Calculated properties

Task: estimate the optB88-vdW result for C2H7ClN4O5 (P21/c) (under 4 GPa).
Answer: calculated lowest direct bandgap 4.878 eV

Experimentally, unstrained CaTiO3 (orthorhombic perovskite, Pnma) has a smallest direct gap of 3.5 eV (Gamma-Gamma, approximate).
Task: estimate the HSE result for tetragonal CaTiO3 (-0.75% strain applied along the [110] axis).
Answer: calculated lowest direct bandgap 3.882 eV, elastic strain energy 0.569 meV/atom and uniaxial tensile stress (negative in compression) -2.297 GPa